First-principles data

Zn3As2 (P42/nmc, no. 137), with r2SCAN cell and atomic positions | r2SCANh | calculated band gap 0.7 eV; vs lab value: Zn3As2 (tetragonal): band gap = 0.93 eV (300 K)
Ba2ZrS4 (I4/mmm), on the r2SCAN+rVV10 structure | TASK | calculated band gap 1.3 eV
alpha-Al2O3 (R-3c) | revTPSS | calculated band gap 6.1 eV; vs lab value: band gap = 8.8 eV (α, 300 K)
Cr2O3 (R-3c) | HSE06 | calculated band gap 4.5 eV; vs lab value: band gap = 3.3 eV (crystalline)